DFT results

a-InGaZnO₄ model prepared by cooling at 3 K/ps, O atom (bonded to 1 In, 1 Ga and 2 Zn; 3.06 Å from the defect) at interstitial H (charge -1; as H on metal; nearest metals Zn at 1.8 Å, In at 2.0 Å, In at 2.4 Å, Ga at 2.7 Å and Ga at 2.7 Å) / r2SCAN (remark: not checked against measurements; a learned potential made the glass; usually not the lowest form at this charge; without the cell's charged background, about 0.2 eV higher per unit of positive charge; with the core hole its sign may differ) / O 1s binding energy shift in the initial-state approximation, relative to the O mean in the pristine film -0.06 eV / O 1s binding energy shift in the initial-state approximation, relative to the same atom without the defect -0.06 eV